Q: What does r²SCAN+U give for LuUF8 [P-4]?
A: The ΔHf is -3.96 eV per atom.